[DFT (PBE)] lacunar spinel GaTa4Se8, neutral V_Se center (4-fold site), simulation box of 26 atoms (remark: doubtful): DOS within ~0.4 eV of E_F = 0.341 states/eV per atom